DFT results

a-HfO2 with a surface OH coverage of 6.7 per nm², MoCl5 adsorbed on a full inhibitor layer of butanethiol (bound by BuSH + OH* → C4H9S* + H2O; 3.3 per nm²), supercell area of 1.19 nm² by HSE06-D3(BJ)//r2SCAN+rVV10 (remark: not checked against measurements; includes a rearrangement of the surface; one patch of a glass that a learned potential made) => adsorption energy of the intact molecule, negative when bound -1.73 eV
RuAl (space group Pm-3m), free-standing 0.78 nm thick (111) film, 9 atomic layers, both faces Al-terminated by r²SCAN => DOS at E_F 0.456 states/(eV atom)
loss of a neutral Sb atom on electron ionization of gaseous Sb(SiH3) to leave SiH3⁺ and 2 free electrons by ωB97M-V//ωB97X-D3(BJ) (remark: not checked against measurements) => 0 K thermochemical threshold energy 10.22 eV
molybdenum, Pd substitutional by r²SCAN (remark: the same calculation in PBEsol missed its lab check) => relaxation volume -0.7 Å³, slope of the defect formation energy versus biaxial strain in the (110) plane (tensile positive) 13 meV/%, strain derivative of the defect formation energy under uniaxial tension along [100] 6 meV/%
CH3I* dissociation to CH3* and I* on the Mo/N termination of β-Mo2N(001) by RPBE//rev-vdW-DF2 => transition-state energy relative to the adsorbed reactant 0.34 eV, apparent activation energy relative to the gas-phase reactant -0.03 eV
RuO(tmm) adsorbed on Ru(0001), tmm: trimethylenemethane by r2SCAN+rVV10//rev-vdW-DF2 (remark: the same calculation in rev-vdW-DF2 missed its lab check) => energy of formation from Ru(s), CH4(g), H2O(g) and H2(g) 3.45 eV
clean (100) surface of silicon with p(2×2) ordering of buckled dimers, C atom (bonded to H and 2 C; one of 3 alike) of intact adsorbed aniline, 0.85 nm⁻² coverage by r2SCAN ΔSCF on r2SCAN+rVV10 geometries (remark: less sure, as electrons probably drifted into a level that the hole pulls down) => binding energy E_b of the carbon 1s level with respect to the vacuum level of the surface without adsorbates (calibrated to one measured line) 289.57 eV
zinc-blende SiGe, Y dopant on a Si site, atomically ordered alloy, net magnetization 0 μB/cell (q = +1), 1 μB/cell (q = 0) by HSE => (+/0) CTL above the VBM 0.14 eV, donor ionization energy (+/0) 0.96 eV
amorphous SiOₓ with x = 1.5 (modelled as Si44O66), reaction Si-O + HF → Si-F + H-O of one molecule with one Si-O bond, at one 1.65 Å bond picked for a low product, with the attacked Si bonded to 2 O and 2 Si, and the leaving O to 2 Si at an angle of 153° to the bond by rev-vdW-DF2 on r2SCAN+rVV10 geometries (remark: the same calculation in r2SCAN+rVV10 missed its lab check on reaction energies; the glass is a bond-switching model) => E(product) − E(empty glass) − E(free molecule) -0.55 eV
pristine W(110), reaction HfCp(NMe2)3 → C11H22HfN3* + H* (by C-H scission; HfCp(NMe2)3 = (cyclopentadienyl)tris(dimethylamido)hafnium) at a full inhibitor layer of butylphosphonic acid (bound by BuPO3H2 → PC4H10O3* + ½ H2; 5.4 per nm²), A = 1.48 nm², P = 10 Pa by transition-state theory on r2SCAN+rVV10 (remark: not checked against measurements; a surface atom is drawn up, over an unknown barrier; from a constrained structure, not a true saddle; with estimated vibrations) => lg(A/s⁻¹) for the forward reaction of the adsorbed reactant, T = 250 °C 8.2, log10 of the surface reaction rate constant relative to the adsorbed state, k in s⁻¹, T = 250 °C -88.0
bare monoclinic HfO2(-111), reaction Hf(acnac)* + Hacnac(g) → Hf(acnac)2* + H* (on O) (acnac = 4-iminopent-2-en-2-olate) at a top Hf atom (originally bonded to 6 O), 1.31 nm² cell by RPBE//r2SCAN+rVV10 (remark: not checked against measurements; a state may be metastable) => energy change on ligand uptake -0.03 eV
hydroxylated monoclinic ZrO2(-111), with 4.5 bridging OH per nm², carrying the product of O-H* + RuCp2 → O-Ru(C5H5)* + CpH, H2 adsorbed, supercell area of 1.33 nm² by optB88-vdW//r2SCAN+rVV10 (remark: not checked against measurements; the precursor's own reaction is doubtful) => adsorption energy of the intact molecule, negative when bound -0.07 eV
a-In-Zn-O (cation ratio In:Zn = 1:3), O atom (neighbours Zn at 1.93 Å (which has 4 O), Zn at 1.98 Å (4 O), Zn at 2.05 Å (5 O), In at 2.09 Å (6 O)), pristine, quenched model 1, 1 eV broadening, energies calibrated against the measured ZnO peak by r2SCAN with a full core hole (remark: such values missed their lab check; a learned potential made the glass) => rising-edge energy at 0.25 Mb in the O K-edge absorption spectrum 531.87 eV, centroid energy of the O K-edge absorption spectrum between 528 and 548 eV 538.73 eV, O K-edge XAS peak position (1st of 3 peaks) 533.9 eV, photon energy of O K-edge absorption peak 2 of 3 537.1 eV, O K-edge XAS peak energy E_peak (3rd of 3) 545.4 eV
an adlayer of NH2 on Rh(111), 1.01 nm² cell by optB88-vdW//rev-vdW-DF2 => adlayer formation energy per adsorbate at 1.0/nm², with gaseous NH3 and H2 as reference states -0.48 eV, adlayer formation energy per adsorbate at 4.0/nm², with gaseous NH3 and H2 as reference states -0.41 eV, adlayer formation energy per adsorbate at 6.0/nm², with gaseous NH3 and H2 as reference states -0.34 eV, adlayer formation energy per adsorbate at 7.9/nm², with gaseous NH3 and H2 as reference states -0.30 eV, adlayer formation energy per adsorbate at 11.9/nm², with gaseous NH3 and H2 as reference states 0.07 eV
amorphous Si3N4 surface with 4.3 NH2 nm⁻² and 4.3 NH nm⁻², reaction [C5H7O2]* + Mo(CO)6 → [C5H7O2]Mo(CO)5* + CO at a full inhibitor layer of acetylacetone (enol) (bound by Hacac + NH2* → C5H7O2* + NH3; 3.4 per nm²), supercell area of 1.16 nm² by r2SCAN+rVV10 (remark: not checked against measurements; its edge-sharing tetrahedra may be unusually reactive; one patch of a glass that a learned potential made; the slab has a lower form) => E_TS relative to the separated reactants 0.65 eV, transition-state energy relative to the adsorbed state 1.16 eV, ΔE, separated reactants → adsorbed products 0.30 eV, reaction energy including product desorption, relative to the separated reactants 0.29 eV
bare Ni(111) surface, surface Ni atom (bonded to 9 Ni; level with the surface's top heavy atom; one of 16 alike) by r2SCAN ΔSCF on r2SCAN+rVV10 geometries (remark: about the mean of a spin-split line) => XPS chemical shift of Ni 2p3/2 from the substrate component -0.31 eV, Ni 2p3/2 initial-state shift vs. the substrate line -0.25 eV, screening component of the substrate-referenced nickel 2p3/2 binding-energy shift -0.06 eV